{"formula": "Cu2AuSn", "sg": "Cmmm", "case": "on the lattice of Cu2InSn", "xc": "GGA-PBEsol", "density of states N(E) averaged over approximately EF ± 0.2 eV [states/eV per atom]": 0.338}
{"formula": "PtNb₂S₆ (platinum niobium sulfide)", "sg": "No. 12", "xc": "rev-vdW-DF2", "remark": "doubtful: differences from other cells or methods may come from unequal k-meshes, smearings or other settings", "density of states N(E) averaged over approximately EF ± 0.2 eV [states/eV per atom]": 0.479}
{"formula": "Fe-Rh-Pd compound FeRhPd₂", "sg": "No. 123", "case": "using the FeRhNi₂ cell parameters", "xc": "WC", "density of states N(E) averaged over approximately EF ± 0.2 eV [states/eV per atom]": 0.978, "average Fermi velocity [10⁵ m/s]": 3.348, "DOS spin polarization near EF [%]": -8.63, "maximum spin magnetic moment on a single atom [μ_B]": 2.939}
{"formula": "PbCdS₂ (lead cadmium sulfide)", "sg": "No. 123", "xc": "HSE", "density of states N(E) averaged over approximately EF ± 0.2 eV [states/eV per atom]": 0.063}